Calculated properties

Within GGA-PBEsol, the neutral H interstitial in Sn4PbSe5 (C2/m) (periodic cell with 30 atoms) is found to have a calculated gap between filled and empty levels of 0.000 eV.

Within HSE, substitutional Pd on the Cu site in Al2Cu2AgPt3 (Pmmm) (1 out of 8) is found to have a substitution energy of -0.4 eV.

Within GGA-PBEsol, Cs2ThI2Br4 (I4/mmm) (remark: doubtful: the cell and its end members may not have kept one structure) is found to have an energy of mixing from Cs2ThI6 and Cs2ThBr6 in the Fm-3m structure of 2.919 meV/atom.

Within HSE, the (11-20) AlNb4C2As surface (P-6m2) (4.8 Å thick layer) is found to have a calculated band gap of 0.0 eV.

Within r²SCAN, substitutional Pd on the Ge site (site 1 of 3) in IrGe4 (P3121) (1 out of 24) is found to have a substitution energy of -0.2 eV.

A freestanding sheet of CdI2-type silicon disulfide (P-3m1) (number of layers: 3) was studied in r2SCAN+D3(BJ), where its mean electron mass equals 0.27 m_e.

Substitutional Ca on the Ba site (6-fold site) in palmierite-type Nb2Ba3O8 (R-3m) (1 out of 12) was studied in DFT-LDA (remark: doubtful: it includes the strain energy of another functional's geometry), where its substitution energy equals 0.4 eV.

A neutral B interstitial in V2Pt3 (I4/mmm) (25-atom cell) was studied in HSE, where its density of states within about 0.4 eV of the Fermi level equals 0.526 states/eV per atom.

Within r2SCAN+SOC, a neutral C interstitial in Ta5TiC5Si (Cm) (36-atom cell) is found to have a density of states within about 0.4 eV of the Fermi level of 0.326 states/eV per atom.

Ga substituting for Sn in SrMgAlSn2 (I-4m2) (1 in 10) was studied in GGA-PBEsol, where its substitution energy equals 0.0 eV.

Within HSE, a neutral Ni vacancy (site 2 of 3) in Ni5Ir3 (Cmmm) (periodic cell with 32 atoms) is found to have a density of states within about 0.4 eV of the Fermi level of 0.813 states/eV per atom.

the (010) RhSbO4 surface (P21/c) (4.6 Å thick layer) was studied in r²SCAN, where its electron affinity equals 6.3 eV.

Within MEAM (force field), CuCo5 (P-6m2) is found to have a lowest optical phonon at the zone centre (negative if imaginary) of 68.84 cm⁻¹.

Within DFT-LDA, CoHf3 (Pm-3n) is found to have a calculated band gap of 0.0 eV.

the (11-20) TiNb3C2Ge2 surface (P3m1) (7.9 Å thick layer) was studied in HSE (remark: doubtful: it includes the strain energy of another functional's geometry), where its surface energy equals 2.4 J/m2.

Within HSE, GaLaCaS4 (P21/m) is found to have a density of 3.785 g/cm³, a mean distance to the nearest neighbour of 2.413 Å, a lattice constant a of 6.601 Å, a lattice constant b of 6.670 Å, a lattice constant c of 7.863 Å and a β of the conventional cell of 107.2 °.

Within DFT-LDA, Bi substituting for Se in KLi2SbSe4 (I-42m) (1 in 16) (remark: doubtful: it includes the strain energy of another functional's geometry) is found to have a substitution energy of 1.4 eV.

Fe6SiGe2 (P-62m) was studied in SCAN, where its net moment equals 1.4 μB/atom.

Within HSE, In3YMg2 (Cmmm) is found to have a calculated band gap of 0.0 eV.

Ni2PtRu (P4/mmm) was studied in GGA-PBEsol, where its elastic constant C33 equals 353.1 GPa, its elastic constant C44 equals 160.6 GPa, its Poisson's ratio (Hill average) equals 0.302, its longitudinal speed of sound in a polycrystal equals 5.630 km/s, its transverse speed of sound in a polycrystal equals 2.996 km/s and its elastic Debye temperature equals 431.3 K.

Nb2SnBaO8 (C2/m) was studied in HSE, where its energy of formation equals -2.6 eV/atom.

Within AM05, the (010) ordered Sn0.5Ge0.5Se0.5Te0.5 surface (R3m) (10.4 Å thick layer) is found to have a calculated band gap of 0.4 eV.

Within r²SCAN, substitutional W on the vanadium site in corundum-type vanadium(III) oxide (1 out of 16) (remark: doubtful) is found to have a lattice constant a of 4.940 Å, a lattice constant c of 14.20 Å, a mean distance from the doped site to its 6 nearest neighbours of 2.053 Å and a change in volume per atom of -0.038 %.

Within HISS, Ga6Cu3La2 (P-62m) is found to have a density of states within about 0.4 eV of the Fermi level of 0.418 states/eV per atom.